Simulation summary

According to r2SCAN meta-GGA, the platinum vanadium sulfide PtVS$_2$ (R$\bar{3}$m, rhombohedral) has a minimum Pt–S interatomic distance of 2.27 Å and a minimum V–S interatomic distance of 2.32 Å. According to r2SCAN+rVV10, Laves phase KBi$_2$ has a nearest-neighbour Bi–Bi distance of 3.34 Å and a minimum K–Bi interatomic distance of 3.92 Å. At the r2SCAN meta-GGA level, TiRhAu4 (Cm) shows a minimum Ti–Rh interatomic distance of 2.23 Å and a nearest-neighbour Au–Au distance of 2.77 Å. According to r2SCAN meta-GGA, La$_3$CoPt intermetallic (P2$_1$/c, monoclinic) has a minimum La–Co interatomic distance of 2.40 Å, a minimum Co–Pt interatomic distance of 2.86 Å and a minimum La–Pt interatomic distance of 2.92 Å. According to r2SCAN meta-GGA, YNbPd$_2$Sn$_2$ intermetallic (Pmn2$_1$, orthorhombic) has a minimum Nb–Pd interatomic distance of 2.58 Å, a minimum Pd–Sn interatomic distance of 2.65 Å and a minimum Y–Pd interatomic distance of 2.81 Å. At the r2SCAN+rVV10 level, CsK5I6 (C2/m) shows a minimum K–I interatomic distance of 3.42 Å and a minimum Cs–I interatomic distance of 3.71 Å. At the r2SCAN meta-GGA level, ordered Cs$_{1.5}$K$_{0.5}$RuO$_4$ (P$\bar{3}$m1, trigonal) shows a minimum Ru–O interatomic distance of 1.75 Å, a minimum K–O interatomic distance of 2.68 Å and a minimum Cs–O interatomic distance of 2.91 Å. At the r2SCAN meta-GGA level, MoFe$_4$Rh intermetallic (F$\bar{4}$3m, cubic) shows a nearest-neighbour Fe–Fe distance of 2.37 Å, a minimum Fe–Rh interatomic distance of 2.78 Å and a minimum Mo–Fe interatomic distance of 2.78 Å.